First-principles data

Compound & System & Functional & Remark & Result \\
\hline
lone Bi atom on free-standing defective graphene with a two-atom vacancy & where it lands, in a periodic sheet of 70 atoms & r²SCAN+rVV10 & - & E$_{vac}$ − E$_F$ on the atom's side 4.18 eV \\
F-covered Al(100) at a coverage of 6.3 F atoms/nm², starting from the clean surface & 1.27 nm² cell & r²SCAN+rVV10 & a rebuilt layer, which a real surface needn't reach; this method missed its lab check on level shifts & φ 5.28 eV; ΔΦ relative to the unmodified surface 0.86 eV \\